gas-phase insertion NbH3Cp2 + SiCl2 → NbH2(SiHCl2)Cp2
functional: ωB97X-D3(BJ)
d(Nb-H) for the reacting bond of reactant 1: 1.74 angstrom
Mayer bond order of the reacting Nb-H bond in the first reactant: 0.85
Hirshfeld partial charge on the Nb atom of the first reactant: 0.41 e